## gas-phase dissociative electron attachment e⁻ + W(NtBu) → W + NtBu⁻
B2GP-PLYP-D3(BJ)//ωB97X-D3(BJ) results
remark: not checked against measurements; spin-contaminated; a ground state's spin is unsure
thermochemical threshold E<sub>th</sub>(0 K): 5.58 eV

## the gas-phase dissociative ionization e⁻ + PdCp → Pd + Cp⁺ + 2 e⁻
ωB97M-V//ωB97X-D3(BJ) results
remark: not checked against measurements; a structure keeps a stray imaginary mode
thermochemical threshold E<sub>th</sub>(0 K): 10.04 eV

## gas-phase dissociative ionization e⁻ + AlCl2(NEtMe) → AlCl(NEtMe) + Cl⁺ + 2 e⁻
CCSD(T)//ωB97X-D3(BJ) results
remark: not checked against measurements
thermochemical threshold E<sub>th</sub>(0 K): 18.02 eV

## gas-phase dissociative electron attachment e⁻ + TaMe4 → TaMe3⁻ + CH3
B2GP-PLYP-D3(BJ)//ωB97X-D3(BJ) results
remark: not checked against measurements; a structure keeps a stray imaginary mode; a ground state's spin is unsure; spin-contaminated
thermochemical threshold E<sub>th</sub>(0 K): 2.84 eV

## gas-phase ion-pair formation e⁻ + In(C5Me5)Me → InMe⁺ + C5Me5⁻ + e⁻
PBE0-D3(BJ)//ωB97X-D3(BJ) results
remark: not checked against measurements
thermochemical threshold E<sub>th</sub>(0 K): 7.04 eV

## ionizing electron–Pt(CO)<sub>2</sub>(OH<sub>2</sub>) collision producing Pt(CO)(OH<sub>2</sub>) + CO⁺ + 2e in the gas phase
PBE0-D3(BJ)//ωB97X-D3(BJ) results
remark: not checked against measurements
thermochemical threshold E<sub>th</sub>(0 K): 15.07 eV

## gas-phase EI fragmentation pathway CHF<sub>2</sub>I + e⁻ → CHF<sub>2</sub> + I⁺ + 2e⁻
ωB97M-V//ωB97X-D3(BJ) results
thermochemical threshold E<sub>th</sub>(0 K): 12.51 eV

## gas-phase ion-pair formation e⁻ + Fe(C4H6)(CO)3 → Fe(CO)3⁻ + 1,3-C4H6⁺ + e⁻, ligand: butadiene
ωB97M-V//ωB97X-D3(BJ) results
remark: not checked against measurements; the double hybrid and the other functionals disagree; a ground state's spin is unsure
thermochemical threshold E<sub>th</sub>(0 K): 9.73 eV

## the gas-phase ion-pair formation e⁻ + In(EtCp)Me2 → In(EtCp)Me⁺ + CH3⁻ + e⁻
B2GP-PLYP-D3(BJ)//ωB97X-D3(BJ) results
remark: not checked against measurements
thermochemical threshold E<sub>th</sub>(0 K): 8.19 eV

## gas-phase electron-impact dissociative ionization e + TiCl(OH)<sub>3</sub> → Ti(OH)<sub>3</sub>⁺ + Cl + 2e
r²SCAN-D4//ωB97X-D3(BJ) results
remark: not checked against measurements
thermochemical threshold E<sub>th</sub>(0 K): 11.63 eV

## the gas-phase dissociative electron attachment e⁻ + CrBr4 → CrBr3⁻ + Br
PBE0-D3(BJ)//ωB97X-D3(BJ) results
remark: not checked against measurements
thermochemical threshold E<sub>th</sub>(0 K): -1.90 eV

## gas-phase dissociative ionization e⁻ + SiMe2F(NHSiMe3) → SiMe2F⁺ + NHSiMe3 + 2 e⁻
B2GP-PLYP-D3(BJ)//ωB97X-D3(BJ) results
remark: not checked against measurements
thermochemical threshold E<sub>th</sub>(0 K): 11.86 eV

## gas-phase dissociative electron attachment e⁻ + TeH(SMe) → TeH⁻ + SMe
ωB97M-V//ωB97X-D3(BJ) results
remark: not checked against measurements
thermochemical threshold E<sub>th</sub>(0 K): 0.04 eV

## gas-phase electron-impact dissociative ionization e + BCl<sub>2</sub> → BCl⁺ + Cl + 2e
B2GP-PLYP-D3(BJ)//ωB97X-D3(BJ) results
remark: not checked against measurements
thermochemical threshold E<sub>th</sub>(0 K): 13.26 eV

## gas-phase dissociative attachment (e + HfF<sub>4</sub>(AsH<sub>3</sub>) → AsH<sub>3</sub> + HfF<sub>4</sub>⁻)
r²SCAN-D4//ωB97X-D3(BJ) results
remark: not checked against measurements
thermochemical threshold E<sub>th</sub>(0 K): -0.13 eV

## reaction AsHF(g) + e⁻ → AsH⁺(g) + F⁻(g) + e⁻
ωB97M-V//ωB97X-D3(BJ) results
remark: not checked against measurements
thermochemical threshold E<sub>th</sub>(0 K): 10.34 eV

## formation of the Ge(NH<sub>2</sub>)⁺/NH<sub>2</sub>⁻ ion pair in electron collisions with free Ge(NH<sub>2</sub>)<sub>2</sub> molecules
CCSD(T)//ωB97X-D3(BJ) results
remark: not checked against measurements
thermochemical threshold E<sub>th</sub>(0 K): 9.73 eV

## the gas-phase dissociative ionization e⁻ + SnCl2(OMe) → SnCl(OMe)⁺ + Cl + 2 e⁻
CCSD(T)//ωB97X-D3(BJ) results
remark: not checked against measurements
thermochemical threshold E<sub>th</sub>(0 K): 11.20 eV

## reaction CoCl<sub>2</sub>(g) + e⁻ → CoCl⁺(g) + Cl⁻(g) + e⁻
r²SCAN-D4//ωB97X-D3(BJ) results
remark: not checked against measurements
thermochemical threshold E<sub>th</sub>(0 K): 9.47 eV

## the gas-phase dissociative ionization e⁻ + HfCl3(NMe2) → HfCl2(NMe2)⁺ + Cl + 2 e⁻
CCSD(T)//ωB97X-D3(BJ) results
remark: not checked against measurements
thermochemical threshold E<sub>th</sub>(0 K): 12.08 eV

## reaction SiH<sub>4</sub>(g) + e⁻ → SiH<sub>3</sub>⁺(g) + H⁻(g) + e⁻
PBE0-D3(BJ)//ωB97X-D3(BJ) results
remark: not checked against measurements
thermochemical threshold E<sub>th</sub>(0 K): 11.34 eV

## the gas-phase dissociative electron attachment e⁻ + GeCl3(OiPr) → GeCl2(OiPr) + Cl⁻
r²SCAN-D4//ωB97X-D3(BJ) results
remark: not checked against measurements
thermochemical threshold E<sub>th</sub>(0 K): 0.20 eV

## gas-phase ion-pair formation e⁻ + YCl2(NEtMe) → YCl2⁻ + NEtMe⁺ (rearranged) + e⁻
PBE0-D3(BJ)//ωB97X-D3(BJ) results
remark: not checked against measurements
thermochemical threshold E<sub>th</sub>(0 K): 7.58 eV

## gas-phase dissociative ionization e⁻ + BMe2(OtBu) → BMe(OtBu)⁺ + CH3 + 2 e⁻
r²SCAN-D4//ωB97X-D3(BJ) results
remark: not checked against measurements
thermochemical threshold E<sub>th</sub>(0 K): 9.27 eV

## the gas-phase dissociative ionization e⁻ + Co(CO)(NO)(SMe2) → Co(CO)(SMe2) + NO⁺ + 2 e⁻
ωB97M-V//ωB97X-D3(BJ) results
remark: not checked against measurements; far from the other functionals; spin-contaminated
thermochemical threshold E<sub>th</sub>(0 K): 11.05 eV

## gas-phase dissociative ionization e⁻ + IrCp(CO) → Ir(CO) + Cp⁺ + 2 e⁻
r²SCAN-D4//ωB97X-D3(BJ) results
remark: not checked against measurements; a ground state's spin is unsure
thermochemical threshold E<sub>th</sub>(0 K): 11.41 eV

## gas-phase electron-impact dissociative ionization e + HfOCl<sub>2</sub> → HfOCl⁺ + Cl + 2e
r²SCAN-D4//ωB97X-D3(BJ) results
remark: not checked against measurements
thermochemical threshold E<sub>th</sub>(0 K): 12.67 eV

## gas-phase ion-pair formation e⁻ + GeF4(thf) → GeF4⁻ + THF⁺ + e⁻, thf: tetrahydrofuran
B2GP-PLYP-D3(BJ)//ωB97X-D3(BJ) results
remark: not checked against measurements
thermochemical threshold E<sub>th</sub>(0 K): 8.57 eV

## gas-phase ion-pair formation e⁻ + Cu(acac)(CO) → Cu(CO)⁺ + acac⁻ + e⁻, acac: acetylacetonato
ωB97M-V//ωB97X-D3(BJ) results
remark: not checked against measurements
thermochemical threshold E<sub>th</sub>(0 K): 8.20 eV

## Cu⁻ + Br channel of DEA to gaseous CuBr
ωB97M-V//ωB97X-D3(BJ) results
remark: not checked against measurements; includes a large, rough spin-orbit shift
thermochemical threshold E<sub>th</sub>(0 K): 2.17 eV

## ionizing electron–GeF<sub>4</sub>(PH<sub>3</sub>) collision producing GeF<sub>4</sub> + PH<sub>3</sub>⁺ + 2e in the gas phase
ωB97M-V//ωB97X-D3(BJ) results
remark: not checked against measurements
thermochemical threshold E<sub>th</sub>(0 K): 9.92 eV

## gas-phase ion-pair formation e⁻ + Ni(allyl)2 → Ni(allyl)⁺ + allyl⁻ + e⁻
ωB97M-V//ωB97X-D3(BJ) results
remark: not checked against measurements
thermochemical threshold E<sub>th</sub>(0 K): 9.50 eV